compound	space group	case	theory	remark	minimum stable charge q_min [e]
Dy2O3	Ia-3	interstitial N	hybrid DFT (HSE06)	a lower state may be missing; the guest may have taken a host atom's site; a further charge may be stable; this method missed its lab check	-3